Crystal; Case; Theory; Theoretical band gap (at the transition state) [eV]
B-doped wurtzite Ga0.75Sc0.25N with B on 2.08% of cation sites; stress-free, single Ga35Sc12BN48 special quasirandom structure, collective polarization reversal through the hexagonal-BN-like intermediate; HSE06 on r2SCAN+rVV10 geometries; 2.85